Simulation summary

compound  case  functional  remark  result
the reaction BH* → B* + H* on Mo(110) precovered with 8.9 Cl per nm²  1.12 nm² cell  optB88-vdW//rev-vdW-DF2  the same calculation in rev-vdW-DF2 missed its lab check on clean surfaces' barriers; the surface itself rearranges; the layer rearranges into a higher form than its reference, and a lower one may exist; an adsorbed atom has sunk below the surface; the barrier may be too high, as the path starts above the reactants' lowest state  reverse barrier referenced to the products adsorbed separately 0.83 eV
NH$_{3}$* → NH$_{2}$* + H* on acac-precovered Ir(111) (3.1 acac/nm²)  1.61 nm² cell, acac: acetylacetonate  r²SCAN+rVV10//rev-vdW-DF2  the same calculation in rev-vdW-DF2 missed its lab check on clean surfaces' barriers; the layer rearranges into a lower form than its reference; the layer has a lower arrangement that the search missed; the search may have missed a lower arrangement of the layer  reverse barrier referenced to the products adsorbed separately 0.61 eV
the reaction MoF6* → MoF5* + F* on Si-terminated tetragonal MoSi2(112) precovered with 9.7 F per nm²  1.24 nm² cell  rev-vdW-DF2  this method missed its lab check on clean surfaces' barriers; the surface itself rearranges; the layer rearranges into a higher form than its reference, and a lower one may exist; an adsorbed state may be short-lived; it may split as it lands; the barrier may be too high, as the path starts above the reactants' lowest state; may include a further rebuilding of the surface  reverse barrier referenced to the products adsorbed separately 0.22 eV
the reaction C2H5* → C2H4* + H* on Al-terminated θ-CuAl2(001) precovered with 10.9 O per nm²  1.46 nm² cell  optB88-vdW//rev-vdW-DF2  the same calculation in rev-vdW-DF2 missed its lab check on clean surfaces' barriers; the surface itself rearranges; the layer rearranges into a higher form than its reference, and a lower one may exist; the layer has a lower arrangement that the search missed; may include a further rebuilding of the surface  reverse barrier referenced to the products adsorbed separately 0.51 eV
CHCO(a) → CHC(a) + O(a) on the Ru(0001) surface with a preadsorbed oxygen density of 11.8 atoms/nm²  1.02 nm² cell  RPBE//rev-vdW-DF2  -  reverse barrier referenced to the products adsorbed separately 1.80 eV; ΔE$_{a}$,app (covered − clean), with gas-phase reference states 2.80 eV
Rh(CO)$_{4}$* dissociation to Rh(CO)$_{3}$* + CO* on CO-precovered Rh(111) (4.0 CO nm⁻²)  1.01 nm² cell  r²SCAN+rVV10//rev-vdW-DF2  the same calculation in rev-vdW-DF2 missed its lab check on clean surfaces' barriers; the slab's lower magnetic state isn't used  reverse barrier referenced to the products adsorbed separately 0.76 eV
reaction SiH2Cl2* → SiH2Cl* + Cl* on Co/Si-terminated CoSi(100) precovered with 8.5 Cl per nm²  1.17 nm² cell  optB88-vdW//rev-vdW-DF2  the same calculation in rev-vdW-DF2 missed its lab check on clean surfaces' barriers; the surface itself rearranges; the layer rearranges into a higher form than its reference, and a lower one may exist  reverse barrier referenced to the products adsorbed separately 1.46 eV